First-principles data

* ZrPt2Si2 [P4/nmm], (100) surface, 5.8 Å film: HSE06 hybrid DFT work function 4.78 eV
* cobalt(II) telluride (CoTe) [P4/nmm], 2D sheet, 3 layers: HSE06 hybrid DFT work function 4.36 eV